First-principles data

- NiGeF4 (space group C2/c), at 3 GPa: r2SCAN+rVV10 highest spin moment of any atom 1.740 μB
- KFeF6 (potassium iron fluoride) (space group R-3): WC highest spin moment of any atom 2.342 μB
- FeVSb2O8F2 (space group P-1), cell parameters taken from FeVP2O8F2: PBEsol highest spin moment of any atom 2.526 μB
- C7H7Cl2CuN7 (space group P-1), at 3 GPa: DD-r2SCANH highest spin moment of any atom 0.720 μB
- intermetallic CrCu2Pd (space group Fm-3m): PBEsol (remark: not the ground state) highest spin moment of any atom 3.310 μB
- AmOCl (space group P4/nmm), uniaxially strained by +2.25% along [110], zero transverse strain: mBEEF highest spin moment of any atom 6.145 μB
- ErSeI (space group Pmmn): HSE06+D3(BJ) (remark: not the ground state) highest spin moment of any atom 2.999 μB
- beta-oxygen (O): BEEF-vdW highest spin moment of any atom 0.821 μB, structural energy difference relative to the C2/m form 4.90 meV/atom